Calculated properties

Calculations on NiRuSr in Imma with HSE06 yield an electronic density of states near the Fermi level (within about 0.2 eV) of 0.595 states/eV per atom.
Calculations on CHf4N3 in Cmmm (lattice parameters set to Ti4CN3 values) with AM05 yield an electronic density of states near the Fermi level (within about 0.2 eV) of 0.220 states/eV per atom.
With HSE06, we obtain for MgMoRh2 in P4/mmm an electronic density of states near the Fermi level (within about 0.2 eV) of 0.469 states/eV per atom.
With HSE06, we obtain for C4Hf3Mo in Pmmm an electronic density of states near the Fermi level (within about 0.2 eV) of 0.299 states/eV per atom.
Calculations on ordered CaHf0.5Zr0.5As2 in P2/m with PBEsol yield an electronic density of states near the Fermi level (within about 0.2 eV) of 0.157 states/eV per atom, a VRH shear modulus G of 49.13 GPa, a Young's modulus (Voigt–Reuss–Hill average) of 121.8 GPa, a ν_VRH of 0.240, a longitudinal wave velocity of the polycrystalline aggregate of 4.849 km s⁻¹ and a speed of sound (shear waves, polycrystal) of 2.837 km s⁻¹.
With HSE06, we obtain for Ag7Sn in Fm-3m ((111) in-plane biaxial strain of +0.5%) an electronic density of states near the Fermi level (within about 0.2 eV) of 0.258 states/eV per atom, a strain energy of 0.404 meV per atom and a mean biaxial stress (tension positive) of 0.694 GPa.
With PBEsol, we obtain for BaPt2Zn3 in P6/mmm an electronic density of states near the Fermi level (within about 0.2 eV) of 0.368 states/eV per atom, a VRH shear modulus G of 36.27 GPa, a Young's modulus (Voigt–Reuss–Hill average) of 96.89 GPa, an elastic modulus C11 of 127.8 GPa, an elastic modulus C12 of 60.04 GPa and an elastic modulus C13 of 90.25 GPa.
Calculations on GaTiV6 in Amm2 with r2SCAN+SOC yield an electronic density of states near the Fermi level (within about 0.2 eV) of 1.167 states/eV per atom.
Calculations on NiSn in P63/mmc (+1.5% strain along [0001], no Poisson relaxation) with LDA (VWN) yield an electronic density of states near the Fermi level (within about 0.2 eV) of 0.546 states/eV per atom and an average electron speed at the Fermi level of 6.772 10⁵ m/s.
With PBEsol, we obtain for BiEr2Te in R-3m an electronic density of states near the Fermi level (within about 0.2 eV) of 3.803 states/eV per atom, an average electron speed at the Fermi level of 0.315 10⁵ m/s, a spin polarisation near the Fermi level of -97.25 % and a maximum atom-resolved spin moment of 2.475 Bohr magnetons.
With rev-vdW-DF2, we obtain for CoNi2Pd in R-3m an electronic density of states near the Fermi level (within about 0.2 eV) of 1.209 states/eV per atom, an average electron speed at the Fermi level of 3.062 10⁵ m/s, a spin polarisation near the Fermi level of -69.24 % and a maximum atom-resolved spin moment of 1.751 Bohr magnetons.
With PBEsol, we obtain for Ga3In2N4Sb in R3m an electronic density of states near the Fermi level (within about 0.2 eV) of 0.101 states/eV per atom.
With LDA, we obtain for L12 MnNi3 ((001) in-plane biaxial strain of +1.6%) an electronic density of states near the Fermi level (within about 0.2 eV) of 1.339 states/eV per atom, an average electron speed at the Fermi level of 2.098 10⁵ m/s, a spin polarisation near the Fermi level of 16.74 % and a maximum atom-resolved spin moment of 2.938 Bohr magnetons. As measured, unstrained MnNi3 (Pm-3m) has an ordered moment of 3.2 μB (for Mn, ordered alloy).
With r2SCAN+SOC, we obtain for Al2BaC2 in P-3m1 (lattice parameters set to SrAl2C2 values) an electronic density of states near the Fermi level (within about 0.2 eV) of 0.121 states/eV per atom.
Calculations on CaCuNiSi2 in I-4m2 with HSE12s yield an electronic density of states near the Fermi level (within about 0.2 eV) of 0.356 states/eV per atom, a VRH shear modulus G of 54.95 GPa, a Young's modulus (Voigt–Reuss–Hill average) of 140.2 GPa, an elastic modulus C11 of 186.6 GPa, an elastic modulus C12 of 41.80 GPa and an elastic modulus C13 of 77.70 GPa.
Calculations on trigonal BaSi2 in P-3m1 ((11-20) plane strained biaxially by -2.25%, remaining dimensions unchanged) with SCAN+rVV10 yield an electronic density of states near the Fermi level (within about 0.2 eV) of 0.308 states/eV per atom and an average electron speed at the Fermi level of 5.814 10⁵ m/s.